Calculated properties

Within r²SCAN, CsZnBe₃F₉ [P6̄c2] is found to have an E_hull of 0.0 meV atom⁻¹, a cohesive energy (E_coh) of 4.81 eV per atom and a calculated density of 3.36 g/cm³.
NiAu₂Sn₄ [R3̄m] was studied in r²SCAN, where its Sn 5p electron count per atom (filled states) equals 2.6 and its barycentre of the filled part of the Sn 5p band referenced to the Fermi energy equals -3.68 eV.
YPd₃B [P4mm] was studied in r²SCAN, where its ħω_p equals 4.19 eV, its rms electron group velocity at EF equals 7.34 ×10⁵ m/s, its resistivity–mean free path product (ρλ) equals 21.8 ×10⁻¹⁶ Ω m², its smallest principal plasma frequency equals 4.15 eV, its maximum Drude plasma frequency equals 4.26 eV and its ρλ product along the best axis equals 20.0 ×10⁻¹⁶ Ω m².
CoNi [Pmmn] was studied in r²SCAN, where its C_abs/V of a small sphere in water (400–700 nm) equals 11 μm²/μm³ and its C_abs/V of a small sphere in water (700–1350 nm) equals 3.6 μm²/μm³.
Within r²SCAN, Hf₂FeIr [Fm3̄m] is found to have a bulk modulus K of 187 GPa.
Within r²SCAN+rVV10, BaU₂Te₅ [I4/mcm] is found to have a principal EFG component Vzz at the Ba site of 0.165 ×10²¹ V/m², an EFG asymmetry parameter η at the Ba site of 0.00, an abs(CQ) for Ba of 0.942 MHz and a highest zero-field quadrupole resonance frequency of the Ba nuclei of 0.471 MHz.
Tl₂GeI₂Cl₂ [I4/mmm] was studied in r²SCAN+rVV10, where its heat of formation equals -0.8 eV per atom.
Co₃Ga [Pmmn] was studied in r²SCAN, where its bare Drude plasma energy equals 5.91 eV, its lowest principal unscreened plasma frequency equals 5.53 eV, its first (lowest) plasmon energy equals 15.01 eV, its negative of the ratio of the real to the imaginary part of the permittivity at 633 nm equals 0.67, its solar absorptance at zero transmittance equals 31 % and its light transmittance τv of a 10 nm layer equals 24 %.